{"compound": "SrCa₇Mn₇TiO₂₃", "space_group": "P1, triclinic", "method": "r2SCAN+U", "elastic stiffness C11 [GPa]": 282, "elastic stiffness C12 [GPa]": 121, "elastic stiffness C13 [GPa]": 116, "elastic stiffness C22 [GPa]": 281, "elastic stiffness C23 [GPa]": 121, "elastic stiffness C33 [GPa]": 244}
{"compound": "MgFeP₂O₇", "space_group": "P1̄, triclinic", "method": "r2SCAN+U", "elastic stiffness C11 [GPa]": 226, "elastic stiffness C12 [GPa]": 61.5, "elastic stiffness C13 [GPa]": 42.7, "elastic stiffness C22 [GPa]": 129, "elastic stiffness C23 [GPa]": 14.9, "elastic stiffness C33 [GPa]": 126}
{"compound": "RbSbS2", "space_group": "P-1", "method": "r2SCAN+rVV10", "elastic stiffness C11 [GPa]": 33.6, "elastic stiffness C12 [GPa]": 13.4, "elastic stiffness C13 [GPa]": 11.3, "elastic stiffness C22 [GPa]": 37.5, "elastic stiffness C23 [GPa]": 9.2, "elastic stiffness C33 [GPa]": 59.6}
{"compound": "Y5Fe", "space_group": "C2/m", "method": "r²SCAN", "elastic stiffness C46 [GPa]": -3.0}
{"compound": "C₄H₂CoN₂O₅S", "space_group": "P2₁, monoclinic", "method": "r2SCAN+rVV10", "elastic stiffness C46 [GPa]": -0.3}
{"compound": "PtSnGe", "space_group": "F-43m", "method": "r²SCAN", "elastic stiffness C11 [GPa]": 148, "elastic stiffness C12 [GPa]": 101, "elastic stiffness C44 [GPa]": 16.8}
{"compound": "Ca₂RuRhGe₂", "space_group": "P4̄m2, tetragonal", "method": "r²SCAN", "elastic stiffness C11 [GPa]": 173, "elastic stiffness C12 [GPa]": 52.9, "elastic stiffness C13 [GPa]": 44.6, "elastic stiffness C33 [GPa]": 94.4, "elastic stiffness C44 [GPa]": 37.3, "elastic stiffness C66 [GPa]": 80.9}
{"compound": "MgMnSc₂O₆", "space_group": "R3̄, rhombohedral", "method": "r2SCAN+U", "elastic stiffness C15 [GPa]": -10.2}
{"compound": "Rb₂Zn(H₂P₂O₇)₂·2H₂O", "space_group": "P1̄, triclinic", "method": "r²SCAN", "elastic stiffness C45 [GPa]": 0.8, "elastic stiffness C46 [GPa]": 1.1, "elastic stiffness C56 [GPa]": 1.3}
{"compound": "MnPd₁₁", "space_group": "Immm, orthorhombic", "method": "r²SCAN", "elastic stiffness C11 [GPa]": 224, "elastic stiffness C12 [GPa]": 151, "elastic stiffness C13 [GPa]": 153, "elastic stiffness C22 [GPa]": 226, "elastic stiffness C23 [GPa]": 152, "elastic stiffness C33 [GPa]": 226}
{"compound": "CuCo₂F₉", "space_group": "C2, monoclinic", "method": "r2SCAN+U", "elastic stiffness C44 [GPa]": 86.6, "elastic stiffness C55 [GPa]": 84.2, "elastic stiffness C66 [GPa]": 53.1, "elastic stiffness C15 [GPa]": -46.5, "elastic stiffness C25 [GPa]": 40.5, "elastic stiffness C35 [GPa]": 1.9}
{"compound": "NbIrSe₄", "space_group": "Pmn2₁, orthorhombic", "method": "r2SCAN+rVV10", "elastic stiffness C44 [GPa]": 4.2, "elastic stiffness C55 [GPa]": 19.2, "elastic stiffness C66 [GPa]": 47.1}
{"compound": "CaMg(AsO₄)F", "space_group": "C2/c, monoclinic", "method": "r²SCAN", "remark": "elastically unstable", "elastic stiffness C11 [GPa]": 171, "elastic stiffness C12 [GPa]": 57.0, "elastic stiffness C13 [GPa]": 44.9, "elastic stiffness C22 [GPa]": 221, "elastic stiffness C23 [GPa]": 59.7, "elastic stiffness C33 [GPa]": 144}
{"compound": "ZnSiP", "space_group": "C2/m, monoclinic", "method": "r²SCAN", "elastic stiffness C44 [GPa]": 12.9, "elastic stiffness C55 [GPa]": 33.8, "elastic stiffness C66 [GPa]": 58.4, "elastic stiffness C15 [GPa]": 5.6, "elastic stiffness C25 [GPa]": -6.0, "elastic stiffness C35 [GPa]": 0.3}
{"compound": "Li₃Ca₂PaS₆", "space_group": "C2/m, monoclinic", "method": "r²SCAN", "elastic stiffness C44 [GPa]": 15.6, "elastic stiffness C55 [GPa]": 18.7, "elastic stiffness C66 [GPa]": 29.2, "elastic stiffness C15 [GPa]": 3.3, "elastic stiffness C25 [GPa]": -8.3, "elastic stiffness C35 [GPa]": -3.2}
{"compound": "C₅H₅Ag₂Cl₂NS", "space_group": "P2₁/c, monoclinic", "method": "r2SCAN+rVV10", "elastic stiffness C44 [GPa]": 7.8, "elastic stiffness C55 [GPa]": 12.5, "elastic stiffness C66 [GPa]": 8.1, "elastic stiffness C15 [GPa]": -0.3, "elastic stiffness C25 [GPa]": 1.7, "elastic stiffness C35 [GPa]": -10.7}
{"compound": "NiAuF₆", "space_group": "R3̄, rhombohedral", "method": "r2SCAN+U", "elastic stiffness C11 [GPa]": 64.0, "elastic stiffness C12 [GPa]": 9.5, "elastic stiffness C13 [GPa]": 37.1, "elastic stiffness C33 [GPa]": 88.8, "elastic stiffness C44 [GPa]": 43.5, "elastic stiffness C14 [GPa]": -19.5}
{"compound": "Sr₃Pt₂Ge₄", "space_group": "C2/m, monoclinic", "method": "r²SCAN", "elastic stiffness C44 [GPa]": 34.0, "elastic stiffness C55 [GPa]": 52.2, "elastic stiffness C66 [GPa]": 33.5, "elastic stiffness C15 [GPa]": -11.4, "elastic stiffness C25 [GPa]": -18.9, "elastic stiffness C35 [GPa]": -24.0}
{"compound": "Ba₃Sc₂TaO₉", "space_group": "P3̄m1, trigonal", "method": "r²SCAN", "elastic stiffness C11 [GPa]": 253, "elastic stiffness C12 [GPa]": 90.8, "elastic stiffness C13 [GPa]": 97.0, "elastic stiffness C33 [GPa]": 260, "elastic stiffness C44 [GPa]": 92.0, "elastic stiffness C14 [GPa]": -4.7}
{"compound": "CrRh₂Te₄", "space_group": "C2/m, monoclinic", "method": "r²SCAN", "elastic stiffness C46 [GPa]": 1.7}
{"compound": "BaBiVO5", "space_group": "P-1", "method": "r²SCAN", "elastic stiffness C11 [GPa]": 53.7, "elastic stiffness C12 [GPa]": 24.6, "elastic stiffness C13 [GPa]": 20.5, "elastic stiffness C22 [GPa]": 90.3, "elastic stiffness C23 [GPa]": 9.5, "elastic stiffness C33 [GPa]": 64.5}
{"compound": "Se₂S", "space_group": "C2, monoclinic", "method": "r2SCAN+rVV10", "elastic stiffness C44 [GPa]": 16.4, "elastic stiffness C55 [GPa]": 20.6, "elastic stiffness C66 [GPa]": 5.1, "elastic stiffness C15 [GPa]": -9.8, "elastic stiffness C25 [GPa]": 7.6, "elastic stiffness C35 [GPa]": 0.8}
{"compound": "Mg₂HfPd₃", "space_group": "P4/mmm, tetragonal", "method": "r²SCAN", "elastic stiffness C11 [GPa]": 138, "elastic stiffness C12 [GPa]": 101, "elastic stiffness C13 [GPa]": 91.1, "elastic stiffness C33 [GPa]": 137, "elastic stiffness C44 [GPa]": 48.7, "elastic stiffness C66 [GPa]": 64.2}
{"compound": "MgVP₂O₇", "space_group": "P1̄, triclinic", "method": "r2SCAN+U", "elastic stiffness C45 [GPa]": -14.1, "elastic stiffness C46 [GPa]": 3.5, "elastic stiffness C56 [GPa]": -2.5}